Simulation summary

At the DFT-PBEsol level, the band of the symmetric N-C stretch of CH3 bonded to N (mixed with the rock of CH3 bonded to N; 3 modes per cell) at the reacting site after the step Si-H* + Hf(NMe2)4 → Si-Hf(NMe2)3* + HNMe2 on H-terminated 4H-SiC(0001) (one H per surface Si atom) (supercell cross-section 1.0 nm²) (remark: the product may have lower forms) shows an ω_harm (intensity-weighted mean) of 960 cm⁻¹. At the RPBE on r²SCAN geometries level, gold diffusing by the vacancy mechanism in TiB₂ (P6/mmm) (replacing titanium, with a titanium-site vacancy as its partner) (remark: not checked against measurements; an upper bound; activation energies built on it missed their lab check) shows a migration barrier within the (001) plane of 5.00 eV, an upper bound on the migration barrier for three-dimensional diffusion of 8.37 eV and an E_saddle,max (solute hops) − E_min (solute–vacancy pair) of 0.69 eV. At the RPBE on rescaled r²SCAN geometries level, the B-N pair (interstitial B and interstitial N) in Mo (Im3̄m) (108-site cell, d(B–N) = 3.66 Å, 1 host neighbor in common, CN(B–Mo) = 6, CN(N–Mo) = 6) (remark: not checked against measurements; the interaction reaches far, so further shells and periodic images may matter) shows an Eb (positive if bound) of 0.392 eV. At the rev-vdW-DF2 level, O in a subsurface interstitial site of stepped Ir(211) (weakest-bound of 4 O_ads per cell (5.5 nm⁻²) taken to its lowest-energy site with depth between 2.15 and 4.3 Å, the rest remaining O_ads) shows a h_O above the clean-surface top atomic plane of -2.93 Å, an O–Ir nearest-neighbour distance of 1.96 Å, a distance from O to its nearest O neighbor in the adlayer of 4.67 Å and a QTAIM charge of O of -0.84 e. At the r²SCAN on HSE06 geometries level, the nitrogen–vacancy complex (N_P–V_Ga) in cubic GaP (charge state -1, S = 1, approximately C_3v symmetry) (remark: such values missed their lab check; not corrected for spin contamination) shows a DSS of 765 MHz and a magnitude of the transverse zero-field splitting from dipolar spin-spin coupling alone of 0.00 MHz. At the r²SCAN-D4/SMD//B3LYP-D4 level, aqueous-phase Si–N bond cleavage by H2O in the silicon nitride model cluster Si(NH₂)₂(OH)-NHSiH₃ (no added explicit waters, c(etchant) = 1 mol dm⁻³, via an associative pathway) (remark: this method missed its lab check; the change with temperature is unreliable; probably overstates the barrier, as another protonated group would leave first; ωB97M-V's Si-N barriers are far below those from measured etch rates) shows a decadic logarithm of the Eyring–Polanyi rate per bond in s⁻¹ at 80 °C in neat water of -0.6 and a decadic logarithm of the Eyring–Polanyi rate per bond in s⁻¹ at 160 °C in neat water of 1.0. At the DFT-r2SCAN level, sodium incorporated on the aluminum sublattice in Ru₂Al₃ (I4/mmm) (most favorable crystallographically distinct site) (remark: not checked against measurements) shows a dissolution energy of Na with elemental bulk Na and Al as reference states of 3.72 eV. At the DFT-r2SCAN level, Si_2O≡Si dangling bond near the Si(001)/HfSiO₄ interface (0.7 Å into the Si from interface 1, the upper (001) face of Si against HfSiO4, total charge 0, reaction: Si• + H2O → Si-OH + H) (remark: one path at one site in one model; the released atom ends up bonded, not free; more than one step, with one saddle converged; not checked against measurements) shows an ETS relative to neutral DB + H₂O(g) of 0.22 eV. At the LAK on r²SCAN geometries level, an In atom (neighbours O at 2.09, 2.10, 2.12, 2.17 and 2.25 Å; nearest metal Ga at 3.03 Å; 2.55 Å from the defect) at an O vacancy (charge +2; the missing O was bonded to 3 In; nearest metals In at 2.3 Å, In at 2.6 Å, Ga at 2.9 Å, In at 3.3 Å and Ga at 3.4 Å) in amorphous In-Ga mixed oxide with a molar In-to-Ga ratio of 2:1 (remark: such values missed their lab check, which had only other elements; a learned potential made the glass) shows a ¹¹⁵In quadrupolar coupling constant C_Q of 213 MHz and a quadrupolar asymmetry of 0.56. At the r²SCAN-D4/SMD//B3LYP-D4 level, the oxidation of the silicon–hydrogen bond of SiH(OH)₂-H with H₂O₂ in aqueous medium (one-step oxidation pathway at c_etchant = 1 M, model with 3 additional explicit H₂O) (remark: this method missed its lab check) shows an overall free-energy barrier ΔG‡ (25 °C, largest climb from the reactants or any earlier minimum) of 83.7 kJ/mol and a log₁₀(k_TST/s⁻¹) per bond (25 °C, [etchant] = 1 M) of -1.9. At the r²SCAN+rVV10 level, beryllium- and titanium-codoped wurtzite AlN, with 12.5% and 12.5% of cation sites occupied, respectively (stress-free, single Al₃₆Be₆Ti₆N₄₈ special quasirandom structure, collective polarization reversal through the hexagonal-BN-like intermediate) (remark: this method missed its lab check; real films switch at far lower fields) shows an intrinsic coercive field from the maximum slope of the switching path, forward of 18.5 MV/cm and an intrinsic Ec from the steepest slope of the path (backward) of 19.1 MV/cm. At the rev-vdW-DF2 level, the conversion of adsorbed CCCHO and adsorbed oxygen into adsorbed CCCO and adsorbed OH on Rh(100) (remark: not checked against measurements) shows a reaction energy E_rxn, non-interacting separate adsorbates of 0.08 eV. According to RPBE ΔSCF on r²SCAN+rVV10 geometries, a C atom (bonded to 2 H and 2 F) of intact adsorbed CH2F2 on Ru(0001), with a quarter layer of O in hcp hollows (2×2) (coverage 0.99 per nm²) (remark: its lab check passed, but had no case like this) has a C 1s core-level binding energy relative to EF (calibrated against one experimental peak) of 289.07 eV. According to rev-vdW-DF2, Si/Ti-terminated C54-TiSi₂(131) (axes a < b < c) with adsorbed cyclo[CH₂CH₂CH₂CHCHCH] (remark: this method missed its lab check) has an E_f (vs. CH₄(g), H₂(g)) of 4.40 eV. At the HSE06 on r²SCAN geometries level, an O atom (bonded to 1 Ga and 3 Zn at 1.90 to 2.12 Å) in amorphous oxide with a metal composition of In:Ga:Zn = 1:2:1 (quenched sample no. 8, free of defects) (remark: such values missed their lab check; a learned potential made the glass) shows a ¹⁷O quadrupole coupling C_Q (eQV_zz/h) of 1.88 MHz. According to PBEsol on HSE06 geometries, the niobium–hydrogen complex (Nb_Zr–Hᵢ) in monoclinic ZrO₂ (charge +1, spin 1/2, about C1 symmetry, nucleus: Zr with 7 O at 2.05 to 2.26 Å, 3.41 Å from the atom with the most spin) has a N↑ − N↓ in the atom's Voronoi cell of 0.019 electrons.